Computed values

## InGaN2 (space group R3m)
PBE results
lowest optical-branch frequency at the BZ center (negative for an imaginary mode): 102.9 cm^-1